Computed values

DFT-LDA gives an R-stacked bilayer of trigonal prismatic MoS2 with the top-layer anions directly above the bottom-layer metal atoms (under a normal load of 4 GPa, stacking sequence read from the bottom, uppercase = anion) (remark: not checked against measurements) an interlayer spacing between the facing atomic planes of 2.597 Å, an electrostatic potential step (vacuum above minus below) of -137.0 mV, an interlayer shear mode of rigid layers of 38.5 cm-1, an interlayer breathing mode of rigid layers of 61.0 cm-1, a splitting of the top two valence bands at K of 158 meV and a mean electrostatic potential at the upper layer's atoms minus the lower's of -132.1 mV.
DFT (r2SCAN) predicts that hydrogen interstitial defect in amorphous In-Ga-Zn oxide of metal composition In:Ga:Zn = 5:1:6 (charge +1, H bonded to an O whose In neighbours lie at 2.12, 2.14, 2.63 Å, next O at 1.85 Å from the H) (remark: a learned potential made the glass; this method's wavenumbers just missed their lab check) has a harmonic O-H stretch wavenumber of 3232 cm-1, a O-H bond length of 0.991 Å and a Bader charge of H of 0.64 e.
r²SCAN+rVV10 predicts that the reaction Ga-O + H2O → Ga-OH + H-O of one molecule with one Ga-O bond in a-Ga2O3 (TS, one representative scissile bond (originally 1.84 Å), attacked Ga centre bound to 4 O, leaving-group O bound to 3 Ga at 114° and 114° to the scissile bond) (remark: a learned potential made the glass; other bonds change too; the attacked bond doesn't fully break) has an imaginary wavenumber with the rest of the glass held still of 811 cm-1, a distance from the attacked Ga to the leaving O of 1.88 Å, a distance from the attacked Ga to the molecule's O of 2.01 Å, a distance from the molecule's O to the transferred H of 1.14 Å and a distance from the leaving O to the transferred H of 1.35 Å.
r²SCAN-D4//ωB97X-D3(BJ) predicts that the gas-phase reaction MoO2Br2 + HCOOH → MoO2(HCOO)Br + HBr (remark: the same calculation in ωB97M-V missed its lab check on activation energies) has an activation enthalpy at 298 K (from separated reactants, singlet path) of 28.9 kJ/mol.
ωB97M-V/SMD//B3LYP-D4 with 12 explicit outer waters gives the neutral complex [Ti(C6H4O2)(OH)2(H2O)2] in water (octahedral, singlet, ligand bound by 2 phenolic O; ligand, in any protonation state: catecholate) a total intrinsic atomic orbital charge on the outer waters of 0.12 e.
r²SCAN+rVV10//rev-vdW-DF2 predicts that H loss from cyclo[CH2CH2CH2CH2CH2]* to the surface, giving cyclo[CH2CH2CH2CH2CH]* + H*, on Mo(111) (remark: not checked against measurements) has a reaction energy (each species adsorbed separately) of -0.52 eV.
r²SCAN on r²SCAN+rVV10 geometries gives a Hf atom (in Cl2Hf; bonded to 2 Cl, and to 2 O of the surface) of the adsorbed product of the step O-H* + O-HfCl3* → (O)2HfCl2* + HCl (earlier: HfCl4 binds at O-H and loses Cl as HCl) on (101) surface of α-cristobalite SiO2 with a single-silanol density of 4.9 nm⁻² (adsorbate coverage of 0.61 per nm²) (remark: the product may have lower forms) a Bader charge of Hf (ground state) of 2.48 e, a Bader charge of Hf (with the core hole, counting its charge) of 2.57 e and an adsorbate's gain of Bader electrons with the core hole (which overstates the charge transfer) of 0.44.
PBEsol ΔSCF on r²SCAN+rVV10 geometries predicts that a C atom (bonded to O and 2 C; C-O 1.31 Å, C-C 1.36 to 1.52 Å) of gaseous hexafluoroacetylacetone (enol) (Hhfac) (isolated molecule) has a core-level C 1s binding energy (from the vacuum level, calibrated to one measured line) of 294.26 eV and a core-level C 1s binding-energy shift (relative to C bonded to 4 H in gaseous CH4) of 3.42 eV.
HSE06 on r²SCAN geometries predicts that a Ga atom (bonded to 4 O at 1.81 to 1.91 Å) in amorphous In-Ga-Zn oxide (In:Ga:Zn = 1:1:4) (defect-free, quenched sample 2) (remark: such values missed their lab check; a learned potential made the glass) has a quadrupole coupling C_Q of ⁷¹Ga of 12.7 MHz.
RPBE//rev-vdW-DF2 gives the reaction Al(acac)(CH3)2* → Al(CH3)2* + acac* on Al/Rh-terminated RhAl(110) (acac: acetylacetonate) (remark: only an estimate, as no saddle converged; the reactant is unbound in this method, so this means little) an activation barrier from the adsorbed reactant of 0.75 eV.
ωB97M-V//r²SCAN+rVV10 with a CCSD(T) cluster correction predicts that the etch step (*C)3Si(OH) + HF(g) + HF(g) → (*C)3SiF + HF(g) + H2O(g) (HF replacing OH, with a second HF as the proton's relay) on 4H-SiC(0001), with one OH on each top Si atom (A = 0.98 nm² per surface cell) (remark: not checked against measurements; on the hexagonally stacked one of this polytype's two terraces) has a co-adsorption energy of both molecules before reaction (negative if bound) of -0.93 eV, a reaction energy (from the separated reactants to the separated products) of -0.13 eV, a reaction energy (from the separated reactants to the adsorbed products, before desorption) of -1.04 eV and a desorption energy of both gaseous products of 0.91 eV.
PBEsol on rescaled r²SCAN geometries gives the Ti-S pair (Ti on Cu's site and S on Cu's site) in Cu (space group Fm-3m) (cell with 108 lattice sites, actual separation 4.54 Å, nominal site separation 4.37 Å, 2 mutual host neighbours) (remark: the same calculation in r2SCAN missed its lab check on indium's pairs in Cu and Ag) a binding energy (positive if they attract) of 0.036 eV.
DFT (r2SCAN) predicts that Ru migration by the vacancy mechanism in Ti5Si3 (space group P63/mcm) (on Ti's site, paired with a vacancy of Ti) (remark: not checked against measurements) has a solute-vacancy binding energy (positive if they attract) of 0.08 eV.
DFT-LDA gives wurtzite Al0.75Sc0.25N doped with Zn on 6.25% of cation sites and charge-compensated by vacancies on 2.08% of the N sites (zero pressure, one Al33Sc12Zn3N47 SQS) (remark: the same calculation in r2SCAN+rVV10 missed its lab check) an electromechanical coupling kt² of 17.1 %.
ωB97M-V/SMD//B3LYP-D4 predicts that Si–C bond scission by water in the low-k SiOCH cluster model Si(OSiH3)(OH)2–CH3 under aqueous conditions (model with 3 extra explicit waters, reacting associatively in pure water) (remark: this method missed its lab check; a lower path may exist) has a Gibbs energy barrier at 25 °C (largest rise from the reactants or any minimum reached first) of 199.3 kJ/mol and a log10 of the Eyring rate per bond in s⁻¹ (25 °C, in pure water) of -22.1.
RPBE//rev-vdW-DF2 gives the reaction Ru(Cp)* → Ru* + (Cp)* on Al-terminated RuAl(100) (remark: no saddle, and the path may rise further) an energy of the proposed path's top above the adsorbed reactant of 1.42 eV.
r²SCAN + T-matrix and Boltzmann transport predicts that a vacancy on P's site in zinc-blende AlP (space group F-43m) (q = +1, no scattering by free electrons or holes) (remark: this method missed its lab check on dopants that give free carriers; the defect's scattering is probably a little low; a lower structure may have been missed; this charge state may not be the stable one; rough, as an atom is too loosely held to be harmonic) has a lattice thermal conductivity at 300 K (1e17 defects/cm³) of 105 W/(m K), a lattice thermal conductivity at 300 K (1e18 defects/cm³) of 98.8 W/(m K), a lattice thermal conductivity at 300 K (1e19 defects/cm³) of 76.1 W/(m K), a lattice thermal conductivity at 300 K (1e20 defects/cm³) of 35.3 W/(m K) and a lattice thermal conductivity at 300 K (1e21 defects/cm³) of 11.2 W/(m K).
RPBE//rev-vdW-DF2 gives the reaction NH* + O* → OH* + N* on Al/Sc-terminated Al3Sc(111) (remark: not checked against measurements) a reaction energy (each species adsorbed separately) of 1.53 eV.
CCSD(T)//ωB97X-D3(BJ) gives dissociative ionization of gas-phase RhF2(OH) by electron impact to give RhF(OH)⁺ + F + 2e⁻ (remark: not checked against measurements) a thermochemical threshold energy at 0 K of 12.98 eV.
HISS gives a Si dangling bond (backed by three O) near the interface of SiO2 on Si(001) (model 2) (2.6 Å into the amorphous SiO2 from interface 1, total charge 0, reaction: Si-H + NH3 → Si-NH2 + H2) (remark: one path at one site in one model; an end point may not be fully relaxed; more than one step, with one saddle converged; not checked against measurements) an energy of the transition state relative to the neutral passivated site alone and NH3 in the gas of 2.22 eV.
transition-state theory with Eckart tunneling on ωB97M-V//ωB97X-D3(BJ) predicts that the ZrCl3 + CH3Cl abstraction channel of the gas-phase ZrCl4 + CH3 reaction (remark: not checked against measurements) has a log10 of the rate constant in cm³ molecule⁻¹ s⁻¹ (100 °C, high-pressure limit) of -26.1, a log10 of the rate constant in cm³ molecule⁻¹ s⁻¹ (200 °C, high-pressure limit) of -23.1, a log10 of the rate constant in cm³ molecule⁻¹ s⁻¹ (300 °C, high-pressure limit) of -21.2 and a log10 of the rate constant in cm³ molecule⁻¹ s⁻¹ (400 °C, high-pressure limit) of -19.9.
hybrid DFT (HSE06) gives the H-P pair (H_i–P_N) in gallium nitride (GaN) (charge 0, spin 1/2, about Cs symmetry, nucleus: Ga with 3 N at 1.93 to 1.94 Å and 1 P at 2.27 Å, 3.95 Å from the atom with the most spin) (remark: this charge is never the stable one) a quadrupole coupling eQVzz/h of ⁶⁹Ga of 12.4 MHz, a field-gradient asymmetry η of 0.11, a net spin on the atom (in its Voronoi cell) of 0.131 electrons, a net s spin on the atom (in its PAW sphere) of 0.036 electrons, a net p spin on the atom (in its PAW sphere) of 0.073 electrons and a net d spin on the atom (in its PAW sphere) of 0.008 electrons.
r²SCAN on HSE06 geometries gives Fe on Si's site in β-Si3N4 (space group P63/m) (charge -1, spin 5/2, about Cs symmetry, nucleus: Si with 4 N at 1.68 to 1.75 Å, 3.01 Å from the atom with the most spin, mean of 3 alike) (remark: the isotropic part lacks core polarization) an isotropic ²⁹Si hyperfine coupling a of -2.73 MHz and an axial ²⁹Si hyperfine coupling b (A∥ = a + 2b) of -0.51 MHz.
a collision-limit estimate on PBE0-D3(BJ) predicts that the gas-phase reaction Mg(EtCp)2 → Mg(EtCp) + EtCp (remark: not checked against measurements) has a log10 of an upper bound on the high-pressure rate constant in s⁻¹ (200 °C) of -14.7, a log10 of an upper bound on the high-pressure rate constant in s⁻¹ (300 °C) of -8.5 and a log10 of an upper bound on the high-pressure rate constant in s⁻¹ (400 °C) of -4.2.